We ran r2SCAN on an O atom (bonded to 2 In and 2 Zn; to 3 In and 2 Zn without the defect; 3.25 Å from the defect) at interstitial H (charge +1; as a hydroxyl; nearest metals Ga at 2.3 Å, In at 2.5 Å, Ga at 2.8 Å, In at 2.9 Å and Zn at 3.0 Å) in amorphous 5:1:3 indium-gallium-zinc oxide (remark: not checked against measurements; a learned potential made the glass; includes a lasting rearrangement of the glass; without the cell's charged background, about 0.2 eV higher per unit of positive charge; with the core hole its sign may differ) and found that its initial-state chemical shift of the O 1s binding energy from its mean in the defect-free film is -0.02 eV and its initial-state chemical shift of the O 1s XPS binding energy from the same atom's defect-free value is -0.34 eV. When Re migration by the vacancy mechanism in VN in P-6m2 (on V's site, paired with a vacancy of V) is calculated with PBEsol on r2SCAN geometries (remark: not checked against measurements; activation energies built on it missed their lab check), the diffusion barrier along [001] is 3.04 eV, the upper bound on the migration barrier for three-dimensional diffusion is 4.50 eV and the highest saddle-point energy for solute jumps, relative to the most stable solute–vacancy pair is 3.04 eV. We ran r2SCAN+rVV10 on the reaction OH(surface) + 1/2 Cl2(g) → Cl(surface) + 1/2 O2(g) + 1/2 H2(g) on Ge(100) 2×1 with each dimer OH-capped on one atom and H-capped on the other, the OH-capped atoms all on the same side of the row, and 0.8 Cl per nm² substituted for OH (1.28 nm² cell) (remark: this method missed its lab check on metals) and found that its mean reaction energy between zero coverage and this coverage is 0.91 eV. We ran r2SCAN+rVV10 on the reaction C=C + HBr → C(Br)-CH of one molecule with one C=C bond in hydrogenated amorphous carbon (a-C:H) with 36% H (modelled as C96H54) (at one 1.34 Å bond picked as typical, with the attacked C bonded to 1 H and 2 C, and the double bond's other C to 3 C at angles of 114° and 123° to the bond) (remark: the glass is a bond-switching model) and found that its change in zero-point energy on reaction (from the free molecule and the empty glass) is 0.21 eV. When a shorted capacitor of wurtzite AlN (0001) between Pt(111) electrodes (8 cation planes thick, fcc Pt strained to fit the film, abrupt single-domain model, with 1 N added for each outermost cation at its top interface, polarized away from the top interface) is calculated with PBEsol on r2SCAN+rVV10 geometries (remark: not checked against measurements; an electrode reconstructed; an electrode reconstructed in the reference capacitor), the Φ_n(top interface) − Φ_n(stoichiometric top interface) is 0.52 eV. We ran ωB97X-D3(BJ) on the gas-phase reaction of Sb(N(CH₃)₂)3 with NH₂ to form Sb(CH₃NCH₂)(N(CH₃)₂)2 and NH₃ and found that its q_Sb (Hirshfeld, product 1) is 0.47 e, its length of the new nitrogen–hydrogen bond in the second reaction product is 1.01 Å, its MBO of the newly formed N–H bond in product 2 is 1.00 and its Hirshfeld charge on N in the second product is -0.33 e. When the Sn_Si–As_Si center in alpha-quartz silica (charge 0, spin 1/2, about C1 symmetry, nucleus: O with 1 Si at 1.63 Å and 1 As at 1.75 Å, 1.75 Å from the atom with the most spin) is calculated with HSE06 (remark: this charge is never the stable one), the N_p↑ − N_p↓ in the atom's PAW sphere is 0.042 electrons. We ran r2SCAN molecular dynamics on one impact of a neutral 25 eV Ar atom on H/Si(111) at 1 ML on top Si sites with 7.8 H atoms per nm² swapped for F (incident along the normal, aimed at a point 0.1 Å from the highest Si atom, on a line that passes 0.10 Å from F 1.6 Å above the top and 0.10 Å from Si at the top, slab at 0 K, depths below the host's highest atom, negative above it) (remark: one trajectory, not a mean) and found that its potential energy gained by the system at time 342.7 fs is 10.89 eV and its potential energy gained by the system at time 510.7 fs is 9.86 eV.